Y<sub>2</sub>CuGa<sub>5</sub> in I4mm, tetragonal
functional: r2SCAN meta-GGA
stiffness matrix element C<sub>11</sub>: 132 GPa
stiffness matrix element C<sub>12</sub>: 17.6 GPa
stiffness matrix element C<sub>13</sub>: 48.8 GPa
stiffness matrix element C<sub>33</sub>: 112 GPa
stiffness matrix element C<sub>44</sub>: 47.7 GPa
stiffness matrix element C<sub>66</sub>: 57.8 GPa

LaPdGa2 in Cmmm
functional: r2SCAN meta-GGA
ε″ (interband, 0.5 eV): 36
ε″ (interband, 0.75 eV): 35
ε″ (interband, 1 eV): 33
ε″ (interband, 1.25 eV): 24
ε″ (interband, 1.5 eV): 21
ε″ (interband, 2 eV): 14

Th(SeO<sub>3</sub>)<sub>2</sub> in P2<sub>1</sub>/c, monoclinic
functional: r2SCAN shifted to the HSE06 gap
n(589 nm, E ⊥ ab): 1.87
refractive index along the b axis at 589 nm: 1.95
index of refraction for a-polarized light (589 nm): 1.95

wadeite-type Rb<sub>2</sub>SnSi<sub>3</sub>O<sub>9</sub>
functional: r2SCAN meta-GGA
Si 3p PDOS per atom integrated over occupied states: 0.9
silicon 3p band centre (filled states only, valence band top at zero): -4.31 eV
O 2p PDOS per atom integrated over occupied states: 5.2
oxygen 2p band centre (filled states only, valence band top at zero): -2.49 eV

LiAc<sub>6</sub>Si<sub>2</sub>S<sub>14</sub> in P3, trigonal
functional: r2SCAN+rVV10
maximum ρλ over the transport axes: 185 ×10⁻¹⁶ Ω m²
charge-current spin polarization P<sub>j</sub>: -50 %

Y<sub>2</sub>Rh<sub>3</sub>Ir<sub>2</sub>B<sub>4</sub> in Fmmm, orthorhombic
functional: r2SCAN meta-GGA
density of states at the Fermi level: 0.29 per eV per atom

orthorhombic ThGdB8 in Cmmm, no. 65
functional: r2SCAN meta-GGA
density of states at the Fermi level: 0.16 per eV per atom

ScRhP in P21/m
functional: r2SCAN meta-GGA
maximum ρλ over the transport axes: 56.7 ×10⁻¹⁶ Ω m²

Li4SrBi2 in R-3m
functional: r2SCAN + spin-orbit coupling
valence-band spin splitting: 0.00 meV
VB spin-splitting coefficient α: 0.00 eV Å
spin-orbit-induced spin splitting in the conduction band: 0.00 meV
conduction-band spin-splitting constant α: 0.00 eV Å

Sr3AgGa in Cmcm
functional: r2SCAN+rVV10
wavelength of the dip in reflectivity: 490 nm
reflectance R(λ<sub>dip</sub>): 43 %

C18H16Cl2N4O2S2 in P-1
functional: r2SCAN+rVV10
avg. Bader vol. (C): 9.3 Å3
avg. Bader vol. (H): 5.1 Å3
avg. Bader vol. (O): 16.6 Å3
avg. Bader vol. (N): 13.4 Å3
avg. Bader vol. (S): 29.2 Å3
avg. Bader vol. (Cl): 29.6 Å3

Yb2Ge in Pnma
functional: r2SCAN meta-GGA
E<sub>form</sub>: -0.72 eV per atom

Re3S4Cl in P21/c
functional: r2SCAN shifted to the HSE06 gap
calculated absorption onset relative to the band gap: 0.09 eV
direct-transition absorption onset at α = 10 × 10⁴ cm⁻¹: 3.05 eV
coefficient of direct absorption for 589 nm light: 0.00 per μm
ideal solar cell efficiency for a 0.5 μm thick absorber with direct absorption only: 10.1 %

Hf<sub>2</sub>Ir<sub>3</sub>In<sub>2</sub> in R-3m, rhombohedral
functional: r2SCAN meta-GGA
avg. Bader vol. (Hf): 12.8 Å3
avg. Bader vol. (Ir): 22.8 Å3
avg. Bader vol. (In): 18.9 Å3

Mg<sub>4</sub>Sb<sub>2</sub>N in I4/mmm, tetragonal
functional: r2SCAN meta-GGA
absorption cross section per particle volume (C<sub>abs</sub>/V) for a small sphere immersed in water, 400 to 700 nm: 6.9 μm²/μm³
absorption cross section per particle volume (C<sub>abs</sub>/V) for a small sphere immersed in water, 700 to 1350 nm: 17 μm²/μm³

Y<sub>6</sub>Pt<sub>13</sub>Ga<sub>4</sub> in Im-3m, cubic
functional: r2SCAN meta-GGA
ε″ (interband, 3 eV): 17
ε″ (interband, 5 eV): 6.9